Relaxed structures from a DFT study of interstitial O near the interface of amorphous HfO2 on amorphous In3GaZn2O8

They can include metastable forms and reference structures, such as a clean host or a free molecule. Learned potentials proposed many of the starting structures, and made any amorphous part.

A periodic cell (Ga10Hf40In30O161Zn20, charge +2), relaxed in r2SCAN:
261
Lattice="11 0 0 0 11 0 0 0 26.6804" pbc="T T T"
O 5.248 3.316 0.004
In 1.738 9.255 0.242
O 4.361 5.811 0.326
O 5.076 10.951 0.501
Ga 0.821 4.082 0.727
O 3.492 8.288 0.731
O 10.482 5.385 0.917
In 9.622 1.835 0.958
Zn 4.975 1.763 1.099
O 0.439 7.759 1.096
O 7.02 5.392 1.428
Zn 6.944 7.475 1.513
O 7.42 9.639 1.483
O 8.898 7.359 1.604
In 9.646 9.39 1.801
O 0.543 2.621 1.91
O 0.707 10.2 1.867
In 1.827 0.952 2.001
Zn 5.747 4.071 1.995
O 1.951 5.035 1.954
In 4.832 9.501 1.992
In 3.647 6.527 2.099
Zn 7.203 0.429 2.209
O 3.513 2.139 2.43
In 8.855 5.266 2.378
Ga 0.746 6.431 2.368
O 9.214 0.388 2.481
O 6.399 2.249 2.465
O 9.096 3.203 2.798
O 5.38 7.614 2.807
O 3.114 10.419 2.953
Zn 3 3.801 3.289
O 4.615 4.956 3.339
O 2.109 7.319 3.293
O 5.761 10.738 3.525
O 10.563 5.84 3.653
In 1.559 9.238 3.716
Zn 4.21 0.876 3.844
Zn 7.63 2.448 3.944
O 10.384 9.096 3.893
In 10.957 3.388 3.984
O 0.64 1.279 4.252
O 7.934 5.733 4.319
O 7.713 8.492 4.317
In 9.905 0.102 4.53
In 5.646 6.404 4.62
In 9.447 7.332 4.682
O 1.84 3.905 4.807
O 7.982 0.738 4.959
In 6.564 10.034 5.335
O 3.471 1.388 5.496
O 6.892 7.93 5.465
O 7.06 3.109 5.709
O 9.798 3.707 5.678
O 3.785 6.864 5.691
O 1.852 9.273 5.777
Ga 8.101 4.667 5.862
In 1.501 1.237 6.211
In 2.568 5.231 6.235
O 6.213 5.401 6.384
O 4.686 9.756 6.35
O 10.649 0.068 6.533
Ga 3.353 8.448 6.534
O 9.907 7.96 6.577
Ga 4.204 0.451 6.916
Zn 5.49 3.573 6.878
In 7.648 1.442 6.987
Zn 0.334 9.207 6.99
O 7.43 10.381 7.207
O 5.549 1.605 7.404
O 3.806 4.19 7.512
O 8.756 5.346 7.475
O 0.997 5.549 7.501
In 10.548 4.004 7.705
O 2.684 0.357 7.916
O 0.84 2.301 7.931
Ga 9.117 7.087 7.949
O 9.081 2.344 8.121
Zn 6.372 6.058 8.177
O 2.845 8.092 8.283
In 10.334 0.598 8.584
O 6.316 4.079 8.812
O 7.506 7.571 8.755
O 0.499 9.773 8.877
Zn 1.45 6.746 8.997
In 7.01 9.692 9.095
Zn 2.131 1.941 9.348
O 10.393 7.036 9.286
Zn 5.41 1.324 9.432
In 2.643 9.81 9.508
In 4.306 4.468 9.58
O 4.953 10.397 9.589
O 7.276 1.205 9.697
O 9.047 10.047 9.729
In 7.998 3.379 9.774
O 10.031 4.262 9.814
O 5.268 6.427 9.828
O 3.977 2.448 9.893
O 2.631 5.649 10.236
Ga 10.502 8.817 10.262
O 10.446 1.203 10.554
O 2.303 0.464 10.732
O 1.309 7.997 10.708
Ga 9.794 5.93 10.795
In 6.999 7.082 11.016
In 3.753 7.199 11.103
O 1.643 2.954 11.205
O 7.999 5.277 11.183
O 6.638 9.119 11.169
In 8.519 0.57 11.253
O 9.162 7.688 11.337
In 10.591 3.056 11.601
O 3.523 9.162 11.58
Ga 5.131 10.137 11.572
O 8.483 2.699 11.771
Zn 0.793 0.419 11.891
In 3.567 1.937 11.938
O 4.053 4.088 12.088
In 2.023 4.793 12.121
O 10.834 9.711 12.088
O 5.427 0.902 12.23
O 10.864 5.248 12.186
O 5.386 6.778 12.541
In 1.343 8.338 12.793
Zn 8.04 4.223 12.913
In 9.144 8.804 13.118
O 8.099 10.718 13.065
O 10.777 1.511 13.168
O 2.587 6.593 13.188
Ga 4.982 5.116 13.267
O 2.55 0.962 13.522
O 5.198 9.865 13.665
O 6.387 4.096 13.802
O 10.706 7.502 13.882
O 1.207 3.906 13.961
Zn 5.868 8.058 13.99
O 7.72 7.7 14.058
Hf 6.348 0.433 14.233
Zn 3.372 10.36 14.335
O 9.203 4.575 14.416
Hf 10.973 5.586 14.393
Zn 9.737 0.695 14.657
Hf 1.18 2.006 14.707
O 2.231 8.772 14.678
O 4.313 5.304 15.005
O 5.18 1.935 15.089
O 8.059 0.422 15.422
Hf 3.135 6.997 15.354
O 0.463 10.957 15.381
O 10.384 2.412 15.639
Zn 8.286 6.732 15.567
O 4.895 7.985 15.672
Hf 5.802 3.903 15.777
O 1.484 5.917 15.836
O 2.445 2.376 16.223
O 5.83 10.765 16.173
O 9.986 5.957 16.267
O 3.097 10.734 16.275
O 7.463 2.803 16.387
Hf 9.224 3.878 16.446
O 6.971 5.439 16.38
Hf 1.354 9.741 16.675
Hf 4.335 1.201 16.856
O 7.64 7.951 17.046
Hf 5.811 8.945 17.202
Hf 7.791 0.927 17.341
O 4.629 3.412 17.347
O 2.502 7.838 17.284
O 10.802 8.3 17.371
O 0.146 4.099 17.567
Hf 0.658 6.435 17.664
O 9.487 10.698 17.672
Hf 2.039 3.326 17.914
O 9.259 2.102 18.226
O 8.631 4.66 18.235
O 5.943 1.279 18.32
Hf 7.066 6.047 18.343
Hf 9.044 8.818 18.337
O 5.309 7.387 18.425
O 4.489 9.908 18.519
O 7.227 10.035 18.517
O 1.298 10.675 18.474
O 3.364 1.874 18.678
O 2.19 5.192 18.716
O 0.905 2.146 19.124
Hf 10.5 0.567 19.235
O 5.993 4.808 19.329
Hf 5.235 2.995 19.447
Hf 10.082 3.68 19.436
Hf 3.601 8.151 19.365
O 10.69 5.866 19.495
O 8.353 7.191 19.483
O 1.488 7.718 19.732
O 10.017 9.486 20.001
Hf 5.91 10.702 20.04
Hf 2.514 0.672 20.101
O 6.837 2.449 20.5
Hf 1.54 5.781 20.648
O 4.533 1.047 20.732
O 9.837 1.944 20.698
O 8.742 4.496 20.738
O 3.627 6.587 20.666
O 2.729 9.702 20.731
O 5.099 9.04 20.904
O 0.649 0.184 21.009
O 0.507 3.991 21.038
O 4.292 3.695 21.147
Hf 9.307 6.349 21.133
Hf 0.712 9.072 21.194
O 7.35 10.677 21.381
O 2.314 1.923 21.729
O 0.113 6.973 21.88
Hf 7.505 3.487 21.991
Hf 0.328 2.142 22.085
O 8.042 7.623 22.077
Hf 4.403 5.491 22.227
O 6.422 5.207 22.363
O 2.27 5.62 22.546
Hf 3.919 9.124 22.581
Hf 8.228 9.535 22.65
Hf 4.166 2.154 22.662
O 1.979 8.544 22.814
O 10.242 9.404 22.795
O 4.198 0.026 23.112
O 8.86 5.373 23.084
O 6.216 2.358 23.263
O 8.929 2.607 23.264
O 4.838 7.369 23.267
O 0.633 0.671 23.73
O 4.077 4.051 23.654
O 0.457 3.251 23.812
Hf 7.254 6.601 23.766
Hf 1.368 6.857 23.831
O 7.275 8.662 24.248
O 8.633 10.913 24.252
Hf 9.747 4.195 24.526
O 3.264 1.847 24.585
Hf 7.563 1.693 24.662
Hf 10.529 10.248 24.691
O 3.738 9.184 24.848
O 6.143 0.208 24.929
O 10.938 5.903 24.906
O 5.766 5.791 24.987
O 2.832 6.294 25.054
Hf 4.131 0.1 25.246
O 0.595 8.499 25.231
Hf 1.196 1.894 25.274
O 8.043 3.502 25.479
O 8.397 6.274 25.489
Hf 3.873 4.354 25.625
Hf 4.518 7.398 25.594
Hf 7.293 9.88 26.058
O 10.853 0.574 26.201
O 10.597 3.119 26.188
O 9.299 9.148 26.22
O 2.168 3.533 26.265
Zn 6.931 4.859 26.262
Hf 10.041 7.113 26.351
O 2.4 0.319 26.503
O 6.084 8.276 26.562
O 7.935 0.945 26.654

A periodic cell (Ga10Hf40In30O161Zn20, charge -1, net moment 1 μB), relaxed in r2SCAN:
261
Lattice="11 0 0 0 11 0 0 0 26.6804" pbc="T T T"
O 5.247 3.286 0.023
In 1.838 9.201 0.234
O 4.369 5.753 0.309
O 4.158 0.094 0.546
O 3.609 8.268 0.713
Ga 0.819 4.088 0.752
In 9.599 1.832 0.948
O 10.504 5.452 0.955
Zn 4.84 1.766 1.11
O 0.481 7.797 1.158
O 6.822 9.843 1.29
O 7.016 5.387 1.424
Zn 6.908 7.521 1.478
O 8.866 7.476 1.617
O 0.836 10.349 1.65
In 9.926 9.35 1.863
O 0.491 2.668 1.979
Zn 5.784 4.032 2.028
O 1.948 5.059 1.957
In 4.801 9.618 2.016
In 3.726 6.513 2.078
O 9.248 0.278 2.431
In 8.857 5.336 2.362
Ga 0.762 6.455 2.442
Zn 7.26 0.313 2.463
In 1.702 0.982 2.494
O 6.254 2.165 2.519
O 3.423 2.171 2.554
O 9.027 3.236 2.749
O 5.405 7.665 2.837
O 3.112 10.411 3.176
Zn 2.973 3.885 3.326
O 2.221 7.229 3.333
O 4.637 4.971 3.355
O 10.503 5.947 3.683
O 5.751 10.707 3.688
Zn 4.353 0.999 3.882
Zn 7.598 2.504 3.909
O 10.764 9.055 3.912
In 10.865 3.421 4
In 1.828 9.081 4.033
O 8.26 9.239 4.078
O 0.526 1.274 4.317
O 7.888 5.755 4.26
In 5.672 6.464 4.641
In 9.812 10.89 4.576
In 9.225 7.491 4.651
O 1.773 3.916 4.829
O 8.028 0.861 4.926
In 6.685 9.847 5.376
O 3.422 1.336 5.5
O 6.98 3.168 5.649
O 7.011 7.802 5.637
O 9.736 3.76 5.684
Ga 8.038 4.717 5.845
O 3.807 6.84 5.8
O 1.973 9.112 6.08
In 1.467 1.269 6.256
In 2.531 5.216 6.277
O 6.216 5.439 6.382
O 4.78 9.696 6.49
O 10.682 0.01 6.558
O 9.898 7.971 6.555
Ga 3.517 8.36 6.789
Ga 4.207 0.411 6.897
In 7.604 1.499 6.894
Zn 5.437 3.573 6.873
Zn 0.321 9.156 7.06
O 7.533 10.428 7.218
O 5.536 1.57 7.395
O 3.753 4.162 7.537
O 8.698 5.377 7.485
O 0.951 5.567 7.521
In 10.483 4.026 7.707
O 2.683 0.398 7.912
O 0.79 2.329 7.942
Ga 9.073 7.132 7.922
O 9.029 2.335 8.102
Zn 6.458 6.027 8.168
In 10.254 0.567 8.578
O 3.036 8.059 8.577
O 6.323 4.018 8.8
O 7.496 7.62 8.775
O 0.519 9.752 8.937
Zn 1.354 6.677 9.066
In 7.009 9.745 9.093
O 10.327 7.042 9.282
Zn 5.402 1.336 9.409
Zn 2.072 2.043 9.386
In 2.629 9.958 9.505
In 4.332 4.435 9.578
O 4.906 10.417 9.608
O 7.257 1.156 9.755
In 7.99 3.331 9.793
O 10 4.257 9.82
O 5.336 6.36 9.774
O 9.055 10.031 9.755
O 3.966 2.438 9.91
O 2.67 5.639 10.215
Ga 10.491 8.784 10.304
O 10.414 1.235 10.522
In 3.76 7.359 10.671
O 2.272 0.533 10.776
Ga 9.759 5.926 10.799
O 1.229 7.866 10.774
In 6.982 7.09 11.038
O 6.567 9.107 11.134
O 1.627 3.025 11.179
O 7.965 5.274 11.181
In 8.539 0.566 11.289
O 9.129 7.676 11.367
In 10.595 3.062 11.64
O 3.455 9.161 11.579
Ga 5.089 10.144 11.588
O 8.478 2.699 11.803
Zn 0.729 0.389 11.868
In 3.541 1.952 11.96
O 4.037 4.086 12.097
In 2.03 4.852 12.094
O 10.807 9.69 12.093
O 5.404 0.904 12.249
O 10.848 5.26 12.18
O 5.241 6.824 12.466
In 1.359 8.338 12.806
Zn 8.081 4.257 12.928
O 8.038 10.664 13.048
In 9.123 8.791 13.148
O 10.785 1.502 13.168
Ga 4.974 5.158 13.223
O 2.261 6.484 13.438
O 2.595 0.998 13.581
O 5.171 9.85 13.648
O 6.399 4.165 13.767
O 1.206 3.896 13.938
O 10.68 7.564 13.944
O 7.664 7.651 14.02
Zn 5.807 8.028 13.956
Hf 6.347 0.411 14.214
O 9.262 4.628 14.405
Hf 0.071 5.646 14.394
Zn 3.369 10.374 14.356
Zn 9.778 0.711 14.715
Hf 1.176 2.037 14.698
O 2.254 8.775 14.699
O 4.327 5.317 14.979
O 5.218 1.947 15.07
O 8.069 0.426 15.403
Hf 3.116 6.968 15.384
O 0.474 10.929 15.379
Zn 8.309 6.724 15.54
O 10.426 2.411 15.687
Hf 5.834 3.916 15.739
O 4.887 7.978 15.671
O 1.526 5.834 15.942
O 5.821 10.75 16.141
O 2.467 2.402 16.22
O 7.507 2.822 16.344
O 10.033 5.985 16.259
O 3.101 10.75 16.298
Hf 9.278 3.894 16.406
O 6.967 5.464 16.363
Hf 1.365 9.738 16.67
Hf 4.344 1.229 16.827
O 7.664 7.962 17.027
Hf 5.822 8.939 17.186
Hf 7.812 0.943 17.321
O 4.681 3.419 17.321
O 2.506 7.84 17.302
O 10.81 8.308 17.393
O 0.138 4.112 17.6
Hf 0.653 6.441 17.699
O 9.5 10.687 17.668
Hf 2.019 3.334 17.91
O 8.633 4.653 18.198
O 5.954 1.28 18.274
O 9.246 2.08 18.251
Hf 7.084 6.022 18.335
Hf 9.047 8.811 18.348
O 5.319 7.38 18.406
O 4.514 9.901 18.515
O 7.243 10.042 18.51
O 1.306 10.675 18.469
O 3.373 1.896 18.665
O 2.211 5.179 18.743
O 0.902 2.141 19.122
Hf 10.505 0.56 19.23
O 5.997 4.804 19.335
Hf 5.254 2.987 19.417
Hf 10.05 3.679 19.42
Hf 3.621 8.151 19.354
O 10.685 5.882 19.499
O 8.353 7.178 19.472
O 1.503 7.71 19.735
O 10.015 9.469 20.036
Hf 5.952 10.71 20.046
Hf 2.528 0.665 20.083
O 6.845 2.38 20.465
O 4.54 1.033 20.704
O 9.821 1.933 20.693
O 8.717 4.486 20.726
Hf 1.553 5.78 20.653
O 3.659 6.607 20.68
O 2.754 9.694 20.724
O 5.146 9.038 20.877
O 0.668 0.175 20.985
O 0.485 4.018 21.011
O 4.326 3.662 21.131
Hf 9.327 6.333 21.133
Hf 0.752 9.069 21.214
O 7.388 10.657 21.397
O 2.317 1.926 21.705
O 0.14 6.96 21.891
Hf 7.507 3.416 21.968
Hf 0.312 2.163 22.052
O 8.097 7.636 22.052
Hf 4.442 5.455 22.205
O 6.461 5.148 22.345
O 2.304 5.58 22.524
Hf 4.171 2.129 22.644
Hf 3.993 9.056 22.569
Hf 8.367 9.55 22.64
O 2.048 8.492 22.813
O 10.375 9.405 22.85
O 8.892 5.407 23.062
O 4.181 10.997 23.057
O 6.212 2.267 23.238
O 4.993 7.292 23.203
O 8.92 2.614 23.257
O 0.445 0.808 23.615
O 4.096 4.013 23.627
Hf 7.263 6.601 23.736
O 0.448 3.325 23.777
Hf 1.385 6.806 23.838
O 7.373 8.667 24.177
O 8.686 10.891 24.274
Hf 9.71 4.223 24.529
O 3.246 1.865 24.597
Hf 7.57 1.641 24.688
O 3.956 9.064 24.742
Hf 10.75 10.262 24.759
O 5.797 5.685 24.949
O 10.979 5.849 24.935
O 2.888 6.24 25.008
O 6.075 0.169 25.118
Hf 3.989 0.034 25.164
Hf 1.121 1.961 25.187
O 0.57 8.336 25.242
O 8.014 3.488 25.446
O 8.453 6.252 25.463
O 1.906 10.742 25.467
Hf 3.879 4.287 25.606
Hf 4.613 7.32 25.576
Hf 7.389 9.837 25.99
O 10.754 0.758 26.152
O 10.591 3.233 26.203
O 2.173 3.486 26.3
Zn 6.933 4.831 26.276
Hf 10.082 7.111 26.343
O 9.399 9.205 26.302
O 6.283 8.079 26.37
O 7.954 0.975 26.617

A periodic cell (Ga10Hf40In30O161Zn20), relaxed in r2SCAN:
261
Lattice="11 0 0 0 11 0 0 0 26.6804" pbc="T T T"
O 5.26 3.3 0.025
In 1.876 9.163 0.177
O 4.355 5.744 0.346
O 4.211 0.087 0.547
O 3.634 8.275 0.744
Ga 0.787 4.067 0.76
In 9.563 1.803 0.953
O 10.466 5.434 0.955
Zn 4.883 1.762 1.101
O 0.506 7.757 1.13
O 6.865 9.824 1.391
O 6.978 5.405 1.462
Zn 6.906 7.545 1.54
O 8.868 7.49 1.728
O 0.967 10.264 1.703
In 10.037 9.329 1.8
O 0.444 2.645 1.986
Zn 5.665 4.103 2.028
O 1.916 5.042 1.968
In 3.71 6.545 2.101
In 4.807 9.653 2.063
O 9.337 0.208 2.424
In 8.821 5.352 2.387
Ga 0.751 6.437 2.445
In 1.727 0.982 2.486
O 3.364 2.216 2.483
O 5.98 2.278 2.71
O 8.977 3.25 2.713
O 5.398 7.679 2.907
Zn 7.493 10.798 2.944
O 3.178 10.466 3.227
Zn 2.905 3.879 3.333
O 4.548 5.004 3.411
O 2.195 7.228 3.351
O 10.494 5.903 3.684
Zn 4.508 1.197 3.836
Zn 7.526 2.512 3.8
O 5.763 10.664 3.825
O 10.767 9.021 3.883
In 10.815 3.382 3.985
In 1.845 9.12 3.973
O 0.538 1.248 4.304
O 8.222 9.281 4.254
O 7.858 5.859 4.361
In 9.299 7.518 4.589
In 9.875 10.85 4.619
In 5.609 6.391 4.693
O 8.119 0.939 4.78
O 1.726 3.828 4.874
O 3.472 1.396 5.448
In 6.569 9.619 5.526
O 7.013 3.147 5.626
O 9.727 3.776 5.686
Ga 8.038 4.72 5.886
O 3.767 6.771 5.893
O 1.91 9.067 6.034
O 6.537 7.653 6.076
In 1.5 1.37 6.209
In 2.511 5.144 6.298
O 6.141 5.24 6.482
O 9.853 7.964 6.539
O 10.701 0.038 6.572
O 4.68 9.708 6.551
In 7.676 1.46 6.785
Ga 3.434 8.35 6.774
Ga 4.189 0.453 6.864
Zn 5.468 3.484 6.903
Zn 0.289 9.158 7.06
O 7.556 10.427 7.182
O 5.591 1.535 7.322
O 3.747 4.049 7.522
O 8.683 5.348 7.529
O 0.974 5.574 7.561
In 10.491 4.048 7.705
Zn 6.153 6.723 7.743
O 2.655 0.452 7.862
O 0.786 2.364 7.921
Ga 9.053 7.112 7.92
O 9.013 2.32 8.097
In 10.303 0.59 8.591
O 3.047 8.103 8.592
O 7.529 7.746 8.769
O 0.55 9.75 8.928
O 6.196 3.523 8.995
Zn 1.37 6.711 9.092
In 7.062 9.89 9.129
O 10.318 7.05 9.261
Zn 5.523 1.565 9.405
Zn 2.045 2.072 9.378
In 4.336 4.448 9.541
O 5.383 6.352 9.521
In 2.656 10.028 9.469
O 4.916 10.65 9.6
O 7.301 1.017 9.785
In 8.074 3.39 9.784
O 10.062 4.266 9.821
O 9.118 10.06 9.783
O 3.916 2.432 9.89
O 2.739 5.699 10.212
Ga 10.506 8.792 10.307
O 10.473 1.276 10.525
In 3.891 7.393 10.603
O 2.252 0.565 10.767
Ga 9.8 5.948 10.791
O 1.153 7.823 10.804
In 7.024 7.082 10.873
O 6.42 9.053 11.014
O 7.991 5.269 11.122
O 1.653 3.075 11.163
In 8.639 0.592 11.345
O 9.112 7.685 11.352
O 3.458 9.189 11.469
Ga 5.072 10.215 11.557
In 10.636 3.088 11.682
O 8.511 2.717 11.782
Zn 0.758 0.388 11.909
In 3.534 1.976 11.954
O 4.059 4.097 12.063
In 2.063 4.899 12.079
O 10.803 9.705 12.114
O 10.865 5.276 12.179
O 5.399 0.95 12.257
O 5.283 6.798 12.346
In 1.35 8.332 12.808
Zn 8.096 4.276 12.908
O 7.971 10.61 12.999
O 10.761 1.493 13.177
Ga 5.007 5.162 13.187
In 9.114 8.774 13.15
O 2.276 6.494 13.442
O 2.569 0.988 13.551
O 5.145 9.852 13.597
O 6.42 4.168 13.747
O 1.208 3.887 13.906
O 10.675 7.555 13.943
Zn 5.801 8.03 13.88
O 7.651 7.65 14.025
Hf 6.339 0.402 14.199
O 9.276 4.619 14.392
Hf 0.078 5.641 14.397
Zn 3.362 10.378 14.355
Hf 1.183 2.041 14.704
O 2.256 8.775 14.69
Zn 9.801 0.707 14.77
O 4.351 5.33 14.938
O 5.217 1.948 15.059
O 8.071 0.42 15.377
Hf 3.128 6.97 15.379
O 0.496 10.937 15.385
Zn 8.304 6.725 15.541
O 4.903 7.982 15.626
O 10.442 2.42 15.694
Hf 5.841 3.914 15.722
O 1.536 5.826 15.94
O 5.82 10.743 16.122
O 2.477 2.413 16.211
O 7.512 2.814 16.329
O 10.033 5.98 16.256
O 3.107 10.754 16.292
Hf 9.273 3.898 16.409
O 6.981 5.449 16.364
Hf 1.375 9.733 16.679
Hf 4.353 1.233 16.82
O 7.663 7.954 17.029
Hf 5.821 8.929 17.168
Hf 7.814 0.936 17.308
O 4.7 3.422 17.313
O 2.514 7.844 17.293
O 10.815 8.303 17.39
O 0.136 4.115 17.604
Hf 0.655 6.436 17.697
O 9.504 10.684 17.656
Hf 2.015 3.332 17.91
O 9.244 2.074 18.247
O 8.633 4.647 18.205
O 5.958 1.276 18.264
Hf 7.083 6.017 18.338
Hf 9.049 8.807 18.344
O 5.314 7.368 18.386
O 4.522 9.891 18.51
O 7.245 10.04 18.5
O 1.313 10.672 18.471
O 3.377 1.9 18.661
O 2.213 5.173 18.744
O 0.902 2.137 19.12
Hf 10.505 0.556 19.229
Hf 5.258 2.982 19.413
Hf 10.051 3.675 19.422
O 6.003 4.802 19.353
Hf 3.629 8.147 19.354
O 10.688 5.88 19.503
O 8.353 7.175 19.476
O 1.51 7.706 19.733
O 10.026 9.468 20.025
Hf 5.955 10.701 20.042
Hf 2.532 0.664 20.083
O 6.85 2.364 20.456
O 4.543 1.025 20.703
O 9.823 1.93 20.693
O 8.723 4.485 20.738
Hf 1.557 5.775 20.652
O 3.663 6.6 20.682
O 2.756 9.692 20.727
O 5.143 9.028 20.874
O 0.669 0.175 20.988
O 0.49 4.011 21.014
O 4.34 3.652 21.14
Hf 9.329 6.333 21.136
Hf 0.755 9.066 21.21
O 7.378 10.637 21.411
O 2.32 1.92 21.712
O 0.146 6.955 21.893
Hf 7.504 3.403 21.957
Hf 0.316 2.158 22.053
O 8.09 7.63 22.064
Hf 4.451 5.451 22.204
O 6.468 5.134 22.368
O 2.313 5.569 22.528
Hf 4.171 2.129 22.648
Hf 3.997 9.048 22.571
Hf 8.355 9.537 22.662
O 2.054 8.484 22.815
O 10.368 9.399 22.848
O 8.908 5.412 23.078
O 4.184 10.991 23.065
O 6.212 2.253 23.233
O 4.999 7.286 23.21
O 8.918 2.606 23.254
O 0.433 0.802 23.632
O 4.11 4.018 23.642
Hf 7.274 6.589 23.746
O 0.452 3.31 23.786
Hf 1.396 6.797 23.831
O 7.387 8.65 24.224
O 8.698 10.878 24.294
Hf 9.713 4.201 24.527
O 3.254 1.87 24.616
Hf 7.571 1.633 24.675
O 3.951 9.054 24.762
Hf 10.746 10.252 24.754
O 10.987 5.835 24.936
O 5.814 5.71 24.991
O 2.898 6.248 25.026
O 6.089 0.148 25.109
Hf 4.006 0.032 25.165
Hf 1.126 1.942 25.203
O 0.573 8.328 25.232
O 8.009 3.474 25.448
O 8.45 6.234 25.49
O 1.922 10.745 25.467
Hf 3.863 4.284 25.618
Hf 4.625 7.317 25.602
Hf 7.4 9.854 26.035
O 10.78 0.71 26.205
O 10.578 3.195 26.201
O 2.154 3.489 26.306
Zn 6.936 4.807 26.307
Hf 10.09 7.073 26.329
O 9.402 9.174 26.321
O 6.272 8.124 26.44
O 7.949 0.954 26.603
